Simulation summary

At the r2SCAN with semicore states level, an O atom (bonded to 1 In, 2 Ga and 1 Zn at 1.88 to 2.34 Å) in amorphous oxide with a metal composition of In:Ga:Zn = 1:2:1 (quenched, defect-free, sample ID 8) (remark: such values missed their lab check; a learned potential made the glass) shows a ¹⁷O NMR quadrupolar coupling parameter C_Q of 3.50 MHz. According to r²SCAN, an O atom (bonded to 3 In and 1 Zn; 2.56 Å from the defect) at an O vacancy with one H 2.6 Å away (charge -1; as H on metal; the missing O was bonded to 2 In and 2 Zn; the metals nearest to the vacant site are In at 1.6 Å, In at 2.0 Å, Zn at 2.2 Å, Zn at 2.3 Å and Ga at 3.4 Å) in reduced-density amorphous InGaZnO4 (ρ = 5.24 g cm⁻³) (remark: such values missed their lab check; a learned potential made the glass; metals trap two of the electrons, and in HSE06 such forms are almost never as stable as charge +1) has a ¹⁷O NMR quadrupolar coupling parameter C_Q of 2.05 MHz and an asymmetry parameter of the nuclear quadrupole interaction of 0.81. At the HSE06 on r2SCAN geometries level, an O atom (bonded to 1 In and 2 Ga; 2.78 Å from the defect) at an O vacancy (charge +2; the missing O was bonded to 3 Ga; nearest metals Ga at 2.2 Å, Ga at 2.5 Å, Ga at 2.6 Å, Ga at 2.8 Å and Ga at 3.1 Å) in amorphous In-Ga oxide (In:Ga = 2:1) (remark: such values missed their lab check; a learned potential made the glass; the structure isn't a minimum in HSE06) shows a ¹⁷O NMR quadrupolar coupling parameter C_Q of 6.44 MHz. At the LAK on r2SCAN geometries level, an O atom (bonded to 1 In and 2 Ga at 1.86 to 2.11 Å) in amorphous oxide with a metal composition of In:Ga:Zn = 1:4:1 (quenched, defect-free, sample ID 6) (remark: such values missed their lab check; a learned potential made the glass) shows a ¹⁷O NMR quadrupolar coupling parameter C_Q of 5.39 MHz.